Calculated properties

compound, symmetry, case, theory, remark, result, experiment
ordered Cd0.25Zn0.75O, Amm2, -, MACE-MPA-0+D3(BJ) (machine-learned potential), -, average volume per atom 13.8 Å^3/atom, -
(111) L12 Fe3Ga surface, -, 6.3 Å thick, LDA, -, average DOS within approximately ±0.2 eV of the Fermi level 1.024 states/eV per atom; spin polarization near the Fermi level 14.50 %; maximum site-projected spin moment 1.902 μ_B, -
In5Al3As2Sb6, Pm, -, PBEsol, -, K0 47 GPa, -
strontium titanate (SrTiO3), Cm, "vanadium at the titanium position, biaxial ε∥ = +0.75% on (11-20), 25% V", AM05, -, total spin moment ms of the cell 0.987 μ_B; maximum site-projected spin moment 0.566 μ_B, -
(11-20) H2Cd2O2BrCl surface, P3m1, 9.2 Å thick, PBEsol, -, surface energy γ 0.35 J/m2, -
MoSSe, -, "two-dimensional crystal, biaxially strained in-plane by +1%", r2SCAN, doubtful, electron affinity 3.78 eV, -
ordered In0.5Ga0.5Se, P-3m1, "two-dimensional crystal, 1-layer slab", PBE+D3(BJ), doubtful, ionization energy 6.05 eV, -
SrLaPd4As4, C2/m, -, PET-OMat-S (machine-learned potential), -, average volume per atom 20.2 Å^3/atom, -
ordered MoS1.5Te0.25Se0.25, Cm, "S_Mo[0] (site 4 of 4), supercell size: 24 atoms, reference: pure elements", r2SCAN+rVV10, doubtful: it includes the strain energy of another functional's geometry, ΔEf 5.35 eV, -
TiMoTe4, Pmn21, "two-dimensional crystal, 1-layer slab", LDA, -, calculated E_gap 0.00 eV, -
Ag2PbGeS4, Aem2, -, MACE-MPA-0 (machine-learned potential), -, formation energy from the elements -0.20 eV per atom, "Ag2PbGeS4 (phase not stated): formation enthalpy = -303.6 kJ/mol (298 K, saturated solid solution based on the compound, extrapolated from 240-290 C, EMF)"
La2PbS4, I-42d, "Sb_Pb, substitution level 1/4", PBE, -, calculated widest band gap in the vicinity of the Fermi level 1.241 eV; calculated gap between the highest occupied and lowest unoccupied levels 0.181 eV, -
ferroelectric LiNbO3, R3c, "(11-20) surface, 10.1 Å film", PBEsol, doubtful: it includes the strain energy of another functional's geometry, surface energy γ 1.22 J/m2, -
(11-20) ZrNbCN surface, R3m, 9.6 Å thick, rev-vdW-DF2, doubtful: it includes the strain energy of another functional's geometry, surface energy γ 3.04 J/m2, -
SnGeSi, C2/m, "(001) surface, 10.6 Å film, hydrogen-capped", PBE, -, ionization energy 4.55 eV, -
MgSnGe4O6, -, two-dimensional crystal, r2SCAN, doubtful, electron affinity 2.77 eV, -
Sb2Se25, P1, close pair, PBE+D3(BJ), -, calculated gap between the highest occupied and lowest unoccupied levels 0.000 eV, -
cubic gallium phosphide, -, "Te_P, substitution level 1/16", PBE, doubtful: it includes the strain energy of another functional's geometry, energy of substitution 1.54 eV, -
(11-20) HfMoCN surface, P3m1, 5.9 Å thick, LDA, doubtful: it includes the strain energy of another functional's geometry, surface energy γ 3.20 J/m2, -
HgMnO3, Pm-3m, -, WC, doubtful, average DOS within approximately ±0.4 eV of the Fermi level 0.363 states/eV per atom; spin polarization near the Fermi level 59.97 %, -
VW3Ge2Si6, C2/m, "As_Si (next to 1 Ge, 4 Si, 3 V and 2 W), substitution level 1/18", r2SCAN, doubtful: it includes the strain energy of another functional's geometry, energy of substitution 0.52 eV, -
MnAuZn2, P4/mmm, -, PBEsol, -, average DOS within approximately ±0.2 eV of the Fermi level 0.446 states/eV per atom; Fermi velocity averaged over the Fermi surface 5.467 10⁵ m/s; spin polarization near the Fermi level -36.77 %; G_Hill 45.82 GPa; polycrystalline Young's modulus (Hill) 123.7 GPa; elastic tensor component C11 227.4 GPa, -
Ga, Cmce, "(010) surface, 7.8 Å film", PBE, -, average nearest-neighbor distance 2.679 angstrom; slab thickness between the outermost nuclei 5.627 angstrom; min. internuclear distance 2.609 angstrom, -
Hg2SSe, Cm, "(010) surface, 10.6 Å film", PBEsol, -, ionization energy 5.46 eV, -